First-principles data

When Zr3TaRu4 (Pmmm, No. 47) is calculated with r2SCAN meta-GGA, the electrons per atom (filled shells, Zr 4d) is 2.9, the band centre from the Fermi level (filled shells, Zr 4d) is -3.26 eV, the electrons per atom (filled shells, Ta 5d) is 3.7, the band centre from the Fermi level (filled shells, Ta 5d) is -3.55 eV, the electrons per atom (filled shells, Ru 4d) is 7.4 and the band centre from the Fermi level (filled shells, Ru 4d) is -3.21 eV. We ran HSE06 hybrid DFT on MgIn(BO3)2 (R-3) and found that its calculated band gap is 0.00 eV. We ran r2SCAN meta-GGA on WCrAl (Pnma, No. 62) and found that its magnetic moment is 0.00 μB/atom. We ran r2SCAN meta-GGA on Sc2MnZn3 (P63/mmc) and found that its interband ε2 (0.5 eV) is 56, its interband ε2 (0.75 eV) is 39, its interband ε2 (1 eV) is 35, its interband ε2 (1.25 eV) is 30, its interband ε2 (1.5 eV) is 21 and its interband ε2 (2 eV) is 14. We ran r2SCAN meta-GGA on Sc3AuZn8 (R3m, No. 160) and found that its states at the Fermi level per eV per atom of its element (Sc 3d) is 1.10, its states at the Fermi level per eV per atom of its element (Au 5d) is 0.055 and its states at the Fermi level per eV per atom of its element (Zn 3d) is 0.012. We ran r²SCAN shifted to the HSE06 gap on Na2YCuF8 (P-1, No. 2) and found that its refractive index at long wavelengths is 1.51, its electronic permittivity is 2.28, its refractive index at 589 nm is 1.54, its birefringence at long wavelengths is 0.204, its birefringence at 589 nm is 0.238 and its Abbe number is 23. When YAuO2 (P6_3/mmc, No. 194) is calculated with r2SCAN meta-GGA, the electron effective mass is 0.49 m_e. We ran r2SCAN meta-GGA on La2RhPd (Amm2, No. 38) (remark: metallic, and in good metals electrons carry most of the heat) and found that its electronic thermal conductivity by Wiedemann Franz at 300 K is 23 W/(m K), its bulk over shear modulus is 4.26, its longitudinal sound speed is 3.48 km/s, its transverse sound speed is 1.47 km/s, its mean sound speed is 1.66 km/s, its Debye temperature is 170 K and its minimum lattice thermal conductivity is 0.42 W/(m K). When LaScIn6 (P4/mmm, No. 123) is calculated with r2SCAN meta-GGA, the mean Bader charge (La) is 1.21 e, the mean Bader charge (Sc) is 1.37 e and the mean Bader charge (In) is -0.43 e. When LaInTeO6 (P312, No. 149) is calculated with r2SCAN meta-GGA, the formation energy is -2.15 eV/atom. We ran r²SCAN+U on MnO2 (I4/m) and found that its mean spins with what they induce (Mn) is 3 μB. When Cs2CePu2Se6 (C2/m, No. 12) is calculated with r²SCAN+rVV10, the volume is 36.0 Å³/atom. We ran r2SCAN meta-GGA on Pd6Pt2Bi (C2/m, No. 12) and found that its reflectance (450 nm) is 60 %, its reflectance (550 nm) is 64 %, its reflectance (633 nm) is 67 % and its reflectance (650 nm) is 67 %. We ran r²SCAN+rVV10 on C7H7IO2 (P2_1, No. 4) and found that its electrons per atom (filled shells, C 2p) is 2.7, its band centre from the valence band top (filled shells, C 2p) is -4.87 eV, its electrons per atom (filled shells, H 1s) is 0.7, its band centre from the valence band top (filled shells, H 1s) is -4.89 eV, its electrons per atom (filled shells, O 2p) is 4.6 and its band centre from the valence band top (filled shells, O 2p) is -3.29 eV. We ran r2SCAN meta-GGA on Sc2AgZn2 (P4/mbm, No. 127) and found that its absorption of a small sphere in water (400 to 700 nm) is 25 μm²/μm³ and its absorption of a small sphere in water (700 to 1350 nm) is 6.5 μm²/μm³. When CaIrO3-type sodium magnesium fluoride is calculated with r²SCAN shifted to the HSE06 gap, the refractive index at 589 nm (along a) is 1.37, the refractive index at 589 nm (along b) is 1.37 and the refractive index at 589 nm (along c) is 1.36. Measurements on NaMgF3 (neighborite) find a refractive index of 1.364 (at 589 nm, single value for anisotropic crystal). Measurements on NaMgF3 (neighborite, Pnma) find a refractive index of 1.364 (at 589 nm, mean index).